According to transition-state theory on optB88-vdW//r2SCAN+rVV10, the reaction [C5H7O2]* + Hf(OtBu)4 → OtBu* + [C5H7O2]Hf(OtBu)3* (Hf(OtBu)4 = tetrakis(tert-butoxo)hafnium) at a full inhibitor layer of acetylacetone (enol) (bound by Hacac + OH* → C5H7O2* + H2O; 3.3 per nm²) on amorphous HfO2 with 6.7 OH per nm² (1.19 nm² cell, gas at 10 Pa) (remark: not checked against measurements; a higher saddle may lie on the way; an unconfirmed saddle; crowded by its periodic images; one patch of a glass that a learned potential made; with estimated vibrations) has a Arrhenius activation energy of the reaction from the adsorbed state (250 °C) of 3.50 eV and a log10 of the rate constant of the reaction from the adsorbed state in s⁻¹ (250 °C) of -25.0.

At the r²SCAN level, chlorine substituting for oxygen in amorphous indium gallium zinc oxide (In:Ga:Zn = 1:1:2) (mean of the values at the individual sites) (remark: a learned potential made the glass; not checked against measurements) shows a reaction energy of filling the O vacancy (negative if favourable) (from ½Cl2, charge +2 when empty and +1 when filled, Fermi level at the conduction band minimum) of -2.26 eV.

At the r2SCAN+rVV10//rev-vdW-DF2 level, W(CH3)Br/W(110) (remark: the same calculation in rev-vdW-DF2 missed its lab check) shows a formation energy (against W(s), HBr(g), CH4(g) and H2(g)) of -1.35 eV.

According to RPBE, Σ3 (55-7)/(-1-13)[1-10] ATGB in fcc Cu (remark: not checked against measurements; may depend on the cell's size) has a work of separation of 2.04 J/m².

According to r2SCAN+rVV10//rev-vdW-DF2, SiCl* → Cl* + Si* on Si-terminated IrSi(011) (b < a < c setting) (remark: the same calculation in rev-vdW-DF2 missed its lab check; the saddle is mainly another motion than the bond's breaking) has an activation barrier from the adsorbed reactant of 0.50 eV.

According to CCSD(T)//ωB97X-D3(BJ), ion-pair production in the gas phase (e + CBrI → CI⁺ + Br⁻ + e) (remark: not checked against measurements) has a thermochemical threshold energy at 0 K of 7.79 eV.

At the transition-state theory on HSE06-D3(BJ)//r2SCAN+rVV10 level, the reaction O-H* + AsH3 → O-AsH2* + H2 on amorphous Al2O3 surface with an OH density of 7.2 nm⁻² (1.11 nm² supercell, gas pressure 10 Pa) (remark: r2SCAN+rVV10 missed its lab check on sticking probabilities; a lower path may exist; one patch of a glass that a learned potential made; the slab has a lower form) shows a Arrhenius activation energy of the reaction from the adsorbed state (250 °C) of 1.92 eV, a log10 of the rate constant of the reaction from the adsorbed state in s⁻¹ (250 °C) of -7.4 and a log10 of the reaction probability per collision (250 °C) of -18.9.

At the scalar-relativistic MP2 level, the isolated neutral He–O diatomic system (pair energy minus the sum of the isolated-atom energies, lowest state found) (remark: not checked against measurements) shows an interaction energy (0.25 Å apart) of 274.9 eV, an interaction energy (0.3 Å apart) of 178.2 eV, an interaction energy (0.35 Å apart) of 117.7 eV, an interaction energy (0.4 Å apart) of 78.73 eV, an interaction energy (0.45 Å apart) of 53.17 eV and an interaction energy (0.5 Å apart) of 36.20 eV.

At the r²SCAN level, off-center N on W's site in W5Si3 (I4/mcm) (the 4b W site) (remark: not checked against measurements; may not be converged with the cell's size) shows a formation energy relative to that of N's most stable site (extreme W-rich limit, where a native defect costs no energy) of 0.59 eV, a formation energy relative to that of N's most stable site (extreme Si-rich limit, where a native defect costs no energy) of 0.00 eV and a formation energy relative to that of N's most stable site (chemical potentials midway between their two extremes) of 0.00 eV.

At the HSE06 on r2SCAN+rVV10 geometries level, GaN, layered hexagonal, buckling suppressed by constraint, Sc dopant on 41.7% of cation sites (wz (0001) in-plane lattice, ε∥ = -1%, 1 SQS, Ga28Sc20N48) (remark: not checked against measurements) shows a highest filled level relative to the wurtzite film's (aligned at the anions) of 0.96 eV and a lowest empty level relative to the wurtzite film's (aligned at the anions) of 0.11 eV.

At the HSE06 (relaxed in HSE06) level, nitrogen substituting for oxygen in amorphous indium gallium zinc oxide (In:Ga:Zn = 4:2:3) (original O-site coordination: 1 Ga + 2 In at 1.85, 2.09 and 2.14 Å, respectively) (remark: a learned potential made the glass; not checked against measurements, and a related check on crystals missed; one site in one model; includes a lasting rearrangement of the glass) shows a transition level below conduction band (0/-1) of 0.42 eV, a transition level above valence band (+1/-1) of 1.48 eV and a transition level above valence band (0/-1) of 1.85 eV.

According to GGA-PBEsol, Pca2₁ ZrO2 with 12.5% Y on cation sites and compensating vacancies on 3.12% of O sites, dopants filling adjacent cation planes perpendicular to the b axis in turn (mechanically free, Zr28Y4O62 cell, monodomain, long axis as 1, polarization as 3, sign of P taken from the fluorite reference) (remark: not checked against measurements; the polar phase is strongly distorted) has a piezoelectric constant e31 of -0.21 C/m², a piezoelectric constant e32 of -1.01 C/m², a piezoelectric constant e15 of 0.06 C/m² and a piezoelectric constant e24 of 0.88 C/m².

At the B3LYP-D4/C-PCM level, the second transition state in the aqueous cleavage of the Si-O bond of Si(OH)3-OSi(OH)3 (a cluster model of SiO2) by OH⁻ (1 further explicit water, etchant at 1 mol/L, associative path; at this point: Si-O breaks) shows a Si-O distance (bond to the leaving group) of 2.216 Å and a magnitude of the imaginary frequency of 159 cm-1.

According to rev-vdW-DF2//r2SCAN+rVV10, the reaction C6H13S* + H2 → HexSH + H* at a full inhibitor layer of hexanethiol (bound by HexSH → C6H13S* + ½ H2; 5.7 per nm²) on bare Ru(0001) (1.57 nm² cell) (remark: r2SCAN+rVV10 missed its lab check on layers' densities and losses) has a reaction energy (from the separated reactants to the adsorbed products) of 0.85 eV, a reaction energy (from the separated reactants to the separated products) of 2.04 eV, a reaction energy (from the separated reactants to the separated products, with the surface annealed) of 1.91 eV and a desorption energy of the gaseous product of 1.19 eV.

At the r2SCAN-D4/SMD//B3LYP-D4 with 12 explicit outer waters level, H⁺ dissociation from aqueous [Ce(SO4)2(H2O)6]⁻ to form [Ce(SO4)2(OH)(H2O)5]²⁻ (ligand, in any protonation state: sulfate) (remark: the same calculation in ωB97M-V/SMD missed its lab check; the method's mean absolute error on like measurements is 2.6 log units; Ce's f orbital was held fixed, which can move it by several kJ/mol) shows a pKa at 25 °C of 11.3.

At the ωB97M-V//ωB97X-D3(BJ) level, the gas-phase dissociation Sn(OEt) → Sn + OEt (remark: not checked against measurements; an atom's spin-orbit lowering may be too small; a structure keeps a stray imaginary mode) shows a bond dissociation energy at 0 K of 3.07 eV.

At the HSE06 on r2SCAN geometries level, 1/2[1-10](111) slip in aluminium arsenide (F-43m, no. 216) (shuffle-type slip, 2×10²⁰ h⁺/cm³ of free carriers) (remark: not checked against measurements) shows a unstable stacking fault energy (relaxed only along the normal) of 1222 mJ/m².

According to ωB97M-V//ωB97X-D3(BJ), the gas-phase dissociative ionization e⁻ + La(OMe)3 → La(OMe)2⁺ + OCH3 + 2 e⁻ (remark: not checked against measurements) has a thermochemical threshold energy at 0 K of 9.37 eV.

According to rev-vdW-DF2//r2SCAN+rVV10, tetrakis(dimethylamido)hafnium adsorbed on a full inhibitor layer of 2,2,6,6-tetramethyl-3,5-heptanedione (enol) (bound by Hthd + OH* → C11H19O2* + H2O; 1.4 per nm²) on amorphous SiO2 surface with an OH density of 4.1 nm⁻² (in-plane cell area 1.45 nm²) (remark: not checked against measurements; one patch of a glass that a learned potential made; the reference layer relaxed to a lower form; the slab has a lower form) has a molecular adsorption energy (negative if bound) of -0.77 eV.

At the LAK on r2SCAN geometries level, an In atom (bonded to 4 O; 2.21 Å from the defect) at an O vacancy (charge +2; the missing O was bonded to 1 In, 1 Ga and 1 Zn; nearest metals In at 2.2 Å, Zn at 2.2 Å, Ga at 2.8 Å, Zn at 3.1 Å and In at 3.5 Å) in low-density amorphous structure of InGaZnO4 at 5.24 grams per cubic centimetre (remark: such values missed their lab check, which had only other elements; a learned potential made the glass; includes a lasting rearrangement of the glass) shows a quadrupole coupling C_Q of ¹¹⁵In of 252 MHz.

At the ωB97M-V with measured sublimation enthalpies level, the reaction Rh(hfac)(CO)2(g) + 1/2 Si2H6(g) → Rh(s) + SiH3OC(CF3)(CHC(CF3)(O))(g) + 2 CO(g) (hfac: hexafluoroacetylacetonate) (remark: this method missed its lab check) shows a reaction enthalpy at 298 K of -0.39 eV.

At the HSE level, B-site Ta in c-boron monophosphide (remark: a charge may not be stable) shows a zero phonon line (electron capture at charge +1) of 1.27 eV.

At the r2SCAN on HSE06 geometries level, interstitial O next to interstitial O in 4H-SiC (P63mc) (4H polytype, charge +1, spin 1/2, about Cs symmetry, nucleus: C with 4 Si at 1.87 to 1.90 Å, 2.93 Å from the atom with the most spin, mean of 2 alike) (remark: this charge is never the stable one) shows a net spin on the atom (in its Voronoi cell) of 0.023 electrons.

According to ωB97M-V//ωB97X-D3(BJ), the gas-phase dissociative ionization e⁻ + ZnCl2(thf) → ZnCl2 + THF⁺ + 2 e⁻ (thf: tetrahydrofuran) (remark: not checked against measurements) has a thermochemical threshold energy at 0 K of 10.01 eV.